Simulation summary

| Crystal | Symmetry | Case | Method | Remark | Result |
|---|---|---|---|---|---|
| the reaction SiH4* → SiH3* + H* on Mo(110) | - | - | harmonic transition-state theory on rev-vdW-DF2 | this method missed its lab check on barriers; it probably has a faster way to split; no saddle was found on the path | lg(k_fwd/s⁻¹) at 200 °C 13.0; lg(k_fwd/s⁻¹) at 300 °C 13.1; lg(k_fwd/s⁻¹) at 400 °C 13.1; log10(k_rev/s⁻¹) at 300 °C, per site at unit coverages 9.5; reactive sticking coefficient at 300 °C (log10) 0.0 |
| reaction Rh(C2H4)2Cp(g) + 25/2 N2O(g) → Rh(s) + 2 C2H4(g) + 5 CO2(g) + 25/2 N2(g) + 5/2 H2O(g) | - | - | optB88-vdW//rev-vdW-DF2 | this method missed its lab check, putting depositions too far uphill | reaction energy (electronic) -30.71 eV; Δ_rG at 200 °C, p_i = 1 bar for every gas -37.44 eV; Δ_rG at 300 °C, p_i = 1 bar for every gas -38.71 eV; Δ_rG at 400 °C, p_i = 1 bar for every gas -40.00 eV |
| nitrogen incorporated in place of oxygen in an amorphous oxide of In, Ga and Zn in the atomic ratio 1:4:1 | - | site average | HSE06 hybrid DFT | a learned potential made the glass; not checked against measurements, and a related check on crystals missed; a single hole may be bound too weakly | charge-state transition level (0/1+) under the CBM 1.08 eV; charge-state transition level (1-/0) under the CBM 1.07 eV; charge-state transition level (0/1+) referenced to the VBM 1.89 eV; charge-state transition level (1-/0) referenced to the VBM 1.90 eV |
| bare Ru(0001) | - | reaction TiCl4 → TiCl4* (between the inhibitors) at a full inhibitor layer of butanethiol (bound by BuSH → C4H9S* + ½ H2; 5.7 per nm²), less one molecule per cell,, 1.57 nm² cell | r²SCAN+rVV10 | not checked against measurements; the adsorbed precursor is ionized, so this holds only at about one per cell; the inhibitors move aside, over an unknown barrier; the top may be a constrained point on the way into the layer | activation energy E_a referenced to the adsorbed state 0.74 eV |
| ZrN | Fm-3m | free-standing 0.62 nm diameter [111] nanowire, 20 atoms per repeat, as Zr10N10 | RPBE on rescaled r²SCAN geometries | - | maximum magnetic moment per atomic site 0.30 μ_B; minimum local magnetic moment (negative if antiparallel to the largest) -0.08 μ_B; net total of the atom-resolved magnetic moments (20-atom cell) 0.68 μ_B |
| α-Al2O3 (0001) (hydroxylated, bridging OH: 15.3 nm⁻²) | - | F atom (bonded to Zr) of intact adsorbed ZrF4, 0.73 nm⁻² coverage | PBEsol ΔSCF on r²SCAN+rVV10 geometries | not checked against measurements | ΔBE(F 1s) vs. F bonded to Zr in ZrF4(g) -4.72 eV |
| In-Ga-Zn oxide (amorphous, 1:2:1 metal atomic ratio) | - | O atom (neighbours Ga at 1.83 Å (which has 4 O), Ga at 1.85 Å (3 O); 2.67 Å from the defect) at interstitial H (charge -1; as H on metal; nearest metals Ga at 1.5 Å, Ga at 2.7 Å, In at 2.8 Å, Ga at 3.0 Å and Ga at 3.0 Å) | r²SCAN ΔSCF | not checked against measurements; a learned potential made the glass; usually not the lowest form at this charge; includes a lasting rearrangement of the glass; without the cell's charged background, about 0.2 eV higher per unit of positive charge | O 1s core-level shift (CLS) from the mean O binding energy in the pristine film -0.68 eV |
| rutile TiO2 with 1 Ge for Ti in 8 formula units | - | (110) film at +2% biaxial strain, space group Cm, the ideal rutile cell's axes a ≤ b | DFT (PBEsol) | the same calculation in PBEsol on the r2SCAN+rVV10 structure missed its lab check; for one orientation of the dopants | high-frequency dielectric constant along a 6.65; high-frequency relative permittivity ε_∞ in the b direction 6.65; clamped-ion dielectric constant in the c direction 7.96 |
| amorphous InGaZnO4 | - | O atom (bonded to 1 In, 1 Ga and 2 Zn; 3.43 Å from the defect) at interstitial H (charge -1; as H on metal; nearest metals Ga at 1.6 Å, In at 2.1 Å, In at 2.7 Å, Zn at 3.3 Å and In at 3.4 Å) | LAK on r²SCAN geometries | such values missed their lab check; a learned potential made the glass; usually not the lowest form at this charge | ¹⁷O quadrupolar coupling constant C_Q -3.14 MHz |
| gaseous WCl5(SMe) | - | name: pentachloro(methanethiolato)tungsten | ωB97M-V//ωB97X-D3(BJ) | - | W 5d contribution to the orbital occupied by the extra electron at the optimized anion geometry 64 %; Cl 3p contribution to the orbital occupied by the extra electron at the optimized anion geometry 28 %; root-mean-square orbital radius r_rms of the excess electron (relaxed anion) 1.8 Å |
| gaseous ZnMe | - | name: methylzinc | CCSD(T)//ωB97X-D3(BJ) | not checked against measurements | vertical IP 7.30 eV; adiabatic IP 7.24 eV; electron affinity (vertical) 0.79 eV; AEA 0.86 eV; vertical detachment energy (VDE) of the anion 0.90 eV |
| wurtzite AlN with C on 2.08% of the anion sites and O on 2.08% of the anion sites | - | stress-free, Al48CN46O cell, single domain | DFT (PBEsol) | not checked against measurements | e33 1.41 C/m²; e31 -0.66 C/m²; e15 -0.32 C/m²; effective e31 of a clamped film -1.11 C/m² |
| Ge(100)-(2×1), with one OH and one H on each dimer, and every OH on the same side of the row | - | band of the Ge-O stretch of OH bonded to Ge (2 modes per cell) at the reacting site before the step O-H* + Hf(NEtMe)4 → O-Hf(NEtMe)3* + HNEtMe, 1.3 nm² cell | r²SCAN+rVV10 | - | lowest harmonic frequency in the band 641 1/cm; ω_harm (highest mode of the band) 651 1/cm |
| the reaction MoO2Br2* + Si* → MoO2Br* + SiBr* on Si-terminated tetragonal MoSi2(112) precovered with 12.1 O per nm² | - | 1.24 nm² cell | RPBE//rev-vdW-DF2 | the layer has a lower arrangement that the search missed; the barrier may be too high, as the path starts above the reactants' lowest state; the saddle has no imaginary mode on a rigid slab; the surface itself rearranges; the layer rearranges into a higher form than its reference, and a lower one may exist; may include a further rebuilding of the surface; the clean surface was searched harder than the layer; it binds differently on the clean surface | coverage-induced shift of the transition-state energy from its clean-surface value, both relative to the gas phase 5.05 eV |
| wurtzite beryllium monoxide | - | Ga substitutional on Be | r2SCAN meta-GGA | - | QTAIM charge of the Ga atom with the defect in the +1 charge state 1.94 e; QTAIM charge of the Ga atom with the defect in the -1 charge state 0.77 e; QTAIM charge of the Ga atom with the defect in the -3 charge state -0.60 e |
| bare C54-TiSi2(001) | - | tetrakis(dimethylamido)hafnium adsorbed on a full inhibitor layer of acetic acid (bound by AcOH → C2H3O2* + H*; 3.2 per nm²), 1.57 nm² cell | r²SCAN+rVV10 | the slab has a lower form | minimum H(molecule)–Ti(surface) distance 2.52 Å; vertical position of the precursor's Hf atom relative to the topmost non-hydrogen atom of the unperturbed layer, positive above 1.0 Å; Bader net charge of the adsorbate 0.01 e |